With DFT (r2SCAN), we obtain for TiCoSi in P2₁/m a density of states within about 0.4 eV of the Fermi energy of 0.686 states/eV per atom. With optB88-vdW, we obtain for a (010)-oriented surface of ordered W₀.₆Mo₀.₄ in Fmmm (4.5 Å thick film) a density of states within about 0.2 eV of the Fermi energy of 0.997 states/eV per atom.